At the DFT (r2SCAN) level, Ni₃Mg(101̄0) surface (P6₃/mmc) (8.9 Å film) shows a density of states N(E) averaged over approximately EF ± 0.2 eV of 0.775 states/eV per atom, a spin polarization near the Fermi level of -54.80 % and a max. atomic spin moment ms of 0.680 μB.
According to DFT (PBEsol), the (110) facet of yttrium hexaboride (YB₆) (Pm3̄m) (14.4 Å film) has a density of states N(E) averaged over approximately EF ± 0.2 eV of 0.205 states/eV per atom.
According to DFT (r2SCAN), the (100) surface of RhPt3 (I4/mmm) (5.8 Å film) (remark: doubtful) has a density of states N(E) averaged over approximately EF ± 0.2 eV of 1.746 states/eV per atom.
At the WC level, AuPd₈(100) surface (I4/mmm) (16.5 Å film) shows a density of states N(E) averaged over approximately EF ± 0.2 eV of 2.091 states/eV per atom.
According to AM05, Ga₂MoTa₃C₂ (P3m1) has a density of states N(E) averaged over approximately EF ± 0.2 eV of 0.436 states/eV per atom.
At the TASK level, Pt3AgGa2 (P4/mmm) shows a density of states N(E) averaged over approximately EF ± 0.2 eV of 0.315 states/eV per atom.
At the r2SCAN+SOC level, Ta₂Ti(110) surface (I4/mmm) (11.6 Å film) shows a density of states N(E) averaged over approximately EF ± 0.2 eV of 1.550 states/eV per atom.
According to r2SCAN+SOC, TiSiNbGe₃(100) surface (C2) (8.6 Å film) has a density of states N(E) averaged over approximately EF ± 0.2 eV of 0.523 states/eV per atom.
At the DFT (PBEsol) level, Ir₅Mo₄V(110) surface (P4/mmm) (7.7 Å film) shows a density of states N(E) averaged over approximately EF ± 0.2 eV of 1.060 states/eV per atom.
At the DFT (r2SCAN) level, a (11-20) film of GaTi₂N (about 9 Å thick (on the ordered crystal's own axes), with Hf for the outermost Ti) shows a density of states N(E) averaged over approximately EF ± 0.2 eV of 0.487 states/eV per atom, a spin polarization near the Fermi level of 1.92 % and a max. atomic spin moment ms of 0.078 μB.
At the DFT (r2SCAN) level, D024 Pt₃Ti(0001) surface (P6₃/mmc) (15.7 Å film) shows a density of states N(E) averaged over approximately EF ± 0.2 eV of 0.471 states/eV per atom.
At the DFT (PBEsol) level, Ga₂In₂Mg₇(100) surface (C2/m) (10.3 Å film) (remark: doubtful) shows a density of states N(E) averaged over approximately EF ± 0.2 eV of 0.440 states/eV per atom.